Simulation summary

## Σ5 (210)[001] symmetric tilt grain boundary of Cu3Au-type Al3Sc with substitutional Zn on Sc sites, 2.68 solute atoms per nm²
r2SCAN meta-GGA results
closest Zn-Al approach: 2.55 Å
closest Zn-Sc approach: 2.87 Å
expansion normal to the boundary relative to the clean boundary: -0.04 Å